| Formula | Space group | System | Functional | Remark | Result |
|---|---|---|---|---|---|
| Ca2Pt4Ga3Al | P-4m2 | neutral Ca vacancy, 30-atom cell | r2SCAN+SOC | - | density of states within about 0.4 eV of the Fermi energy 0.389 states/eV per atom |
| AgSn2TeSe3 | R-3m | neutral antisite Se on the Ag sublattice (Se_Ag), 28-atom simulation cell, with respect to the elemental phases | OFR2 | doubtful: it includes the strain energy of another functional's geometry | formation enthalpy 0.74 eV |
| Y3AlSe2 | Immm | - | PET-MAD-S 1.6 (machine-learned potential) | - | bulk modulus K 64 GPa |
| TaNbRu3 | Cmcm | - | LDA | doubtful: it includes the strain energy of another functional's geometry | heat of formation -0.09 eV atom⁻¹ |
| BaSrGeO4 | P2_1/m | La-on-Ba substitution (La_Ba), 25% La substitution | r2SCAN | doubtful: the result may have an error that comes from the set-up or the analysis | mean distance between the dopant and its 8 nearest neighbours 2.698 angstrom |
| VMo2CrN4 | P-6m2 | Ti-on-Mo substitution (Ti_Mo), sublattice concentration 1/8 | PET-MAD-S 1.6 (machine-learned potential) | - | substitutional energy -2.59 eV |
| (010) HfZr3Nb surface | P-1 | 14.0 Å thick | r2SCAN+SOC | doubtful: it includes the strain energy of another functional's geometry | surface energy γ 1.71 J m⁻² |
| TaMoRhCo | Fmmm | - | optB88-vdW | - | heat of formation -0.20 eV atom⁻¹ |